Simulation summary

[GFN1-xTB (tight binding)] rhombohedral TiSi4C5 (R3m): theoretical E_g (direct) = 0.886 eV
[HSE06@PBE] monoclinic SrLa2ZrO6 (P21/c): theoretical E_g (direct) = 4.915 eV
[vdW-DF-C09] wurtzite AlP (P63mc): theoretical E_g (direct) = 2.387 eV; vs experiment: AlP (zincblende, F-43m): smallest direct gap = 3.58 eV (300 K)
[DFT-PBEsol] hexagonal ScTlS2 (P63/mmc): theoretical E_g (direct) = 1.514 eV